Compound	Symmetry	Case	Method	Lattice constant a [Å]	Lattice constant c [Å]	Mean distance from the doped site to its 6 nearest neighbours [Å]	Change in volume per atom [%]
CrMoN2	P63/mmc	Ti substituting for Mo, 12.5% Ti	PBEsol	2.739	10.81	2.140	-0.421